Computed values

Task: estimate the PBEsol on HSE06 geometries result for B on Si's site next to vanadium (V, which isn't a vacancy) on Si's site in 4H-SiC in P63mc (4H polytype, charge -1, spin 1/2, on the hexagonal site of Si and the quasi-cubic site of Si, about C1 symmetry, nucleus: Si with 4 C at 1.88 to 1.90 Å, 3.01 Å from the atom with the most spin) (remark: the isotropic part lacks core polarization).
Answer: ²⁹Si isotropic hyperfine coupling constant -27.7 MHz and anisotropic ²⁹Si hyperfine constant b (A∥ = a + 2b) -0.98 MHz

Task: estimate the hybrid DFT (HSE06) result for Re in an interstitial position (Re_i) in Si (charge 0, spin 1/2, about D2 symmetry, nucleus: Si with 4 Si at 2.35 to 2.39 Å and 1 Re at 2.72 Å, 2.72 Å from the atom with the most spin, mean of 2 alike, the lower in axial coupling's size of 2 such) (remark: rough, as it's sensitive to the k-mesh; the isotropic part lacks core polarization).
Answer: ²⁹Si isotropic hyperfine coupling constant 13.0 MHz and anisotropic ²⁹Si hyperfine constant b (A∥ = a + 2b) -0.65 MHz